Computed values

Within transition-state theory on rev-vdW-DF2//r2SCAN+rVV10, the reaction MoCp2H2 → MoH(C5H5)2* + H* (MoCp2H2 = bis(cyclopentadienyl)dihydridomolybdenum) at a full inhibitor layer of butanethiol (bound by BuSH → C4H9S* + ½ H2; 6.1 per nm²) on bare W(110) (1.48 nm² cell, gas at 10 Pa) (remark: not checked against measurements; from a constrained structure, not a true saddle; other bonds change too; the final products' energy is unknown; the inhibitors move aside, over an unknown barrier; with estimated vibrations) is found to have a log10 of the net rate per site in s⁻¹, ignoring competing reactions (150 °C) of -84.7, a log10 of the net rate per site in s⁻¹, ignoring competing reactions (250 °C) of -68.7 and a log10 of the net rate per site in s⁻¹, ignoring competing reactions (350 °C) of -57.8.